Computed values

We ran HSE on C on the Si site in beta-trisilicon tetranitride (N↑ − N↓ equivalent to 1 μB at q = +1 and 0 μB at q = 0) and found that its total mass-weighted distortion ΔQ (+1/0) is 3.86 amu^½ Å and its largest single-atom relaxation between charge states +1 and 0 is 0.67 Å.